First-principles data

1. ScSbSe₂Te (No. 1), neutral scandium vacancy (next to 6 Se), 30-atom simulation cell, with respect to the elemental phases: BEEF-vdW (remark: doubtful: it includes the strain energy of another functional's geometry) formation energy 4.95 eV
2. Ti₂AlC MAX phase, substitutional bismuth impurity at the titanium site, 1 out of 16: r2SCAN+SOC (remark: doubtful: it includes the strain energy of another functional's geometry) substitution energy 5.64 eV
3. Pt2Ni3 (I4/mmm): r²SCAN formation energy -0.02 eV/atom
4. (112̄0) Al₂NP surface (No. 160), t_film = 6.9 Å: HSE06 calculated band gap 2.24 eV
5. In₃AsS₂ (No. 71): optPBE-vdW density of states within about 0.4 eV of the Fermi level 0.259 states/eV per atom
6. (0 1 0) Ba₂GeO₂Te₂ surface (No. 11), t_film = 6.4 Å: HSE03 calculated band gap 2.66 eV
7. (1 1 1) Co₃Ni surface (No. 221), t_film = 10.0 Å: LDA (remark: doubtful: it includes the strain energy of another functional's geometry) surface energy 3.04 J/m2
8. Nb₄CuGaC₂ (No. 187): MACE-MPA-0 (machine-learned potential) bulk modulus 153 GPa
9. ScFe2SnO6 (R3), neutral Sc interstitial, 40-atom cell, from the pure elements: GGA-PBEsol formation energy -1.28 eV
10. TiFe₃C (No. 221), substitutional tungsten impurity at the titanium site, 1 out of 8: rMS-RPBEl (remark: doubtful: it includes the strain energy of another functional's geometry) substitution energy 1.75 eV
11. Ta₃Te₂Se₄ (No. 8): rVV10 density of states within about 0.4 eV of the Fermi level 0.397 states/eV per atom, shear modulus (Hill average) 23.84 GPa, Young's modulus (Hill average) 59.52 GPa, highest zone-centre vibration of the computed cell 254.0 cm⁻¹, energy of mixing from TaTe2 and TaSe2 in the C2/m structure 6.724 meV/atom, Poisson's ratio (Hill average) 0.248
12. (1 1 0) Ti₂NbC surface (No. 12), t_film = 10.3 Å: rev-vdW-DF2 density of states within about 0.2 eV of the Fermi level 0.996 states/eV per atom
13. (1 0 0) Ir₂CoNi surface (No. 119), t_film = 7.2 Å: r²SCAN (remark: doubtful) work function 5.12 eV
14. Sr₂MnReSi₂ (No. 115): r2SCAN+rVV10 magnetic moment 0.49 μB/atom
15. Ba2Pt3ZnSi4 (P-4m2): HSE06 density of states within about 0.4 eV of the Fermi level 0.375 states/eV per atom
16. W₅Mo₇ (No. 10), substitutional lead impurity at the molybdenum site (site 4 of 4), 1 out of 14: r²SCAN density of states within about 0.4 eV of the Fermi level 0.519 states/eV per atom
17. InAlN₂ (No. 6), substitutional silicon impurity at the nitrogen site (site 3 of 8), 1 out of 16: r²SCAN net spin moment of the cell 0.998 μB, largest spin moment on one atom 0.206 μB
18. NbV₂Ga₂ (No. 127): TPSS density of states within about 0.4 eV of the Fermi level 0.603 states/eV per atom
19. (112̄0) BaNiCu₂ surface (No. 166), t_film = 4.2 Å: HSE06 density of states within about 0.2 eV of the Fermi level 0.472 states/eV per atom
20. Fe₃AlN₄ (No. 160): LAK density of states within about 0.4 eV of the Fermi level 0.352 states/eV per atom, spin polarisation near the Fermi level -5.54 %
21. (1 0 1) TaW₄Mo₅ surface (No. 123), t_film = 12.4 Å: r²SCAN work function 3.89 eV
22. VOs (No. 221): LDA volume 13.1 Å³/atom
23. CaWO4 (C2/c), Hf substituting for Ca, 1 in 4: r²SCAN lattice constant a 7.391 Å, lattice constant b 10.95 Å, lattice constant c 5.185 Å, mean distance from the doped site to its 8 nearest neighbours 2.211 Å, change in volume per atom -7.593 %
24. Y4ZnN3 (P63/mmc), neutral Y vacancy (6-fold site), 48-atom cell: GGA-PBEsol density of states within about 0.4 eV of the Fermi level 0.437 states/eV per atom
25. α-magnesium sesquicarbide, substitutional rhenium impurity at the magnesium site, x_Re = 12.5%: TASK net spin moment of the cell 1 μB, largest spin moment on one atom 0.579 μB
26. Cd₃HgZn₃S₇ (No. 160), neutral zinc vacancy (site 1 of 3), supercell of 42 atoms: HISS (remark: doubtful: the moment doesn't fit the electron count, so bands are partly filled on this k-mesh) calculated widest gap near the Fermi level 1.297 eV, calculated gap between filled and empty levels 0.000 eV, net spin moment of the cell 1 μB, largest spin moment on one atom 0.551 μB
27. BaPdGa₆ (No. 123), neutral palladium antisite on the gallium site (next to 3 Ga and 2 Pd), supercell of 32 atoms: HSE06 density of states within about 0.4 eV of the Fermi level 0.303 states/eV per atom
28. zinc-blende magnesium selenide, substitutional silver impurity at the magnesium site, 1 out of 27: r²SCAN lattice constant a 5.950 Å, mean distance from the doped site to its 4 nearest neighbours 2.636 Å, change in volume per atom 0.148 %
29. (0 1 0) Hf₅C₄N surface (No. 71), t_film = 4.6 Å: r²SCAN density of states within about 0.2 eV of the Fermi level 0.232 states/eV per atom
30. Na2Nb2Se3S (P3m1), (11-20) surface, 5.2 Å film: WC (remark: doubtful: it includes the strain energy of another functional's geometry) surface energy 1.01 J/m2
31. Fe₂Pt₅Pd₅ (No. 12), neutral platinum antisite on the palladium site (next to 2 Fe, 5 Pd and 5 Pt), supercell of 36 atoms: GGA-PBEsol density of states within about 0.4 eV of the Fermi level 0.981 states/eV per atom, spin polarisation near the Fermi level -9.64 %, net spin moment of the cell 26.32 μB, largest spin moment on one atom 3.238 μB
32. ZrNiInSe₃ (No. 63), substitutional cobalt impurity at the nickel site, 1 out of 6: r²SCAN (remark: doubtful: the cells may differ in a second way, such as a distortion that only some of them made, so their differences needn't come from the stated change) substitution energy -0.16 eV